Simulation summary

underdense amorphous InGaZnO4 of density 5.24 g/cm³, O atom (bonded to 2 In and 1 Zn; 3.83 Å from the defect) at interstitial H (charge -1; as a hydroxyl; nearest metals Zn at 2.4 Å, Zn at 2.4 Å, Ga at 2.7 Å, In at 3.0 Å and Zn at 3.4 Å)
functional: HSE06 on r2SCAN geometries
remark: such values missed their lab check; a learned potential made the glass; metals trap two of the electrons, and in HSE06 such forms are almost never as stable as charge +1; includes a lasting rearrangement of the glass
¹⁷O NMR quadrupolar coupling parameter C_Q: 4.65 MHz

amorphous oxide with a metal composition of In:Ga:Zn = 4:2:3, O atom (bonded to 2 In and 2 Ga; 2.74 Å from the defect) at an O vacancy (charge +2; the missing O was bonded to 1 In, 2 Ga and 1 Zn; nearest metals In at 2.2 Å, Ga at 2.2 Å, Ga at 2.4 Å, Zn at 3.1 Å and Ga at 3.2 Å)
functional: LAK on r2SCAN geometries
remark: such values missed their lab check; a learned potential made the glass; the structure isn't a minimum in HSE06
¹⁷O NMR quadrupolar coupling parameter C_Q: -1.97 MHz

In-Ga-O in the amorphous phase (In:Ga at. ratio 2:1), O atom (bonded to 3 In and 1 Ga; 2.89 Å from the defect) at interstitial H (charge -1; as H on metal; nearest metals In at 1.8 Å, In at 2.2 Å, In at 2.5 Å, In at 3.0 Å and In at 3.2 Å)
functional: LAK on r2SCAN geometries
remark: such values missed their lab check; a learned potential made the glass; usually not the lowest form at this charge; includes a lasting rearrangement of the glass
¹⁷O NMR quadrupolar coupling parameter C_Q: 4.21 MHz

In-Ga-O in the amorphous phase (In:Ga at. ratio 3:1), O atom (bonded to 4 In at 2.19 to 2.36 Å), defect-free, quenched sample 1
functional: HSE06 on r2SCAN geometries
remark: such values missed their lab check; a learned potential made the glass
¹⁷O NMR quadrupolar coupling parameter C_Q: -1.90 MHz

amorphous In-Ga-Zn oxide (In:Ga:Zn = 3:1:2), O atom (bonded to 3 In and 1 Zn; 3.40 Å from the defect) at an O vacancy holding one H (charge +1; as H on metal; the missing O was bonded to 3 In; nearest metals In at 2.0 Å, In at 2.0 Å, In at 2.2 Å, Ga at 3.5 Å and Zn at 3.7 Å)
functional: HSE06 on r2SCAN geometries
remark: such values missed their lab check; a learned potential made the glass
¹⁷O NMR quadrupolar coupling parameter C_Q: 1.30 MHz

amorphous oxide with a metal composition of In:Ga:Zn = 1:2:1, O atom (bonded to 1 In and 3 Ga; 3.30 Å from the defect) at an O vacancy (charge 0; the missing O was bonded to 1 In and 2 Ga; nearest metals In at 1.6 Å, Ga at 1.7 Å, Ga at 2.1 Å, Ga at 3.5 Å and Ga at 3.7 Å)
functional: LAK on r2SCAN geometries
remark: such values missed their lab check; a learned potential made the glass
¹⁷O NMR quadrupolar coupling parameter C_Q: -2.51 MHz

amorphous oxide with a metal composition of In:Ga:Zn = 2:1:1, O atom (bonded to 2 In and 1 Ga; 3.30 Å from the defect) at an O vacancy (charge 0; the missing O was bonded to 4 In; nearest metals In at 1.7 Å, In at 1.9 Å, In at 2.4 Å, In at 2.7 Å and In at 3.6 Å)
functional: DFT-r2SCAN
remark: such values missed their lab check; a learned potential made the glass
¹⁷O NMR quadrupolar coupling parameter C_Q: 5.77 MHz
EFG asymmetry parameter η: 0.38

In-Ga-O in the amorphous phase (In:Ga at. ratio 1:5), O atom (bonded to 3 Ga; 2.77 Å from the defect) at interstitial H (charge -1; as a hydroxyl; nearest metals Ga at 2.6 Å, Ga at 2.6 Å, In at 2.8 Å, Ga at 3.1 Å and Ga at 3.1 Å)
functional: LAK on r2SCAN geometries
remark: such values missed their lab check; a learned potential made the glass; metals trap two of the electrons, and in HSE06 such forms are almost never as stable as charge +1
¹⁷O NMR quadrupolar coupling parameter C_Q: 4.41 MHz

amorphous oxide with a metal composition of In:Ga:Zn = 1:1:2, O atom (bonded to 2 Ga and 1 Zn; 3.08 Å from the defect) at interstitial H (charge +1; as a hydroxyl; nearest metals Zn at 2.2 Å, Zn at 2.5 Å, In at 2.6 Å, In at 2.8 Å and In at 2.8 Å)
functional: HSE06 on r2SCAN geometries
remark: such values missed their lab check; a learned potential made the glass
¹⁷O NMR quadrupolar coupling parameter C_Q: 5.72 MHz

amorphous oxide with a metal composition of In:Ga:Zn = 5:1:6, O atom (bonded to 1 In and 2 Zn; to 1 In and 3 Zn without the defect; 2.85 Å from the defect) at interstitial H (charge +1; as a hydroxyl; nearest metals Zn at 2.4 Å, Zn at 2.6 Å, In at 2.7 Å, In at 2.9 Å and Zn at 3.0 Å)
functional: LAK on r2SCAN geometries
remark: such values missed their lab check; a learned potential made the glass; the sign means little, as η is near 1
¹⁷O NMR quadrupolar coupling parameter C_Q: -2.59 MHz

amorphous oxide with a metal composition of In:Ga:Zn = 10:1:1, O atom (bonded to 2 In and 1 Zn; to 3 In and 1 Zn without the defect; 2.72 Å from the defect) at an O vacancy (charge +2; the missing O was bonded to 3 In; nearest metals In at 2.4 Å, In at 2.6 Å, In at 2.9 Å, In at 2.9 Å and Zn at 3.2 Å)
functional: LAK on r2SCAN geometries
remark: such values missed their lab check; a learned potential made the glass
¹⁷O NMR quadrupolar coupling parameter C_Q: 4.69 MHz

amorphous oxide with a metal composition of In:Ga:Zn = 1:3:6, O atom (bonded to 1 Ga and 3 Zn; 2.92 Å from the defect) at interstitial H (charge +1; as a hydroxyl; nearest metals Zn at 2.5 Å, Zn at 2.7 Å, In at 2.7 Å, Zn at 2.7 Å and Ga at 2.8 Å)
functional: HSE06 on r2SCAN geometries
remark: such values missed their lab check; a learned potential made the glass; includes a lasting rearrangement of the glass
¹⁷O NMR quadrupolar coupling parameter C_Q: -2.61 MHz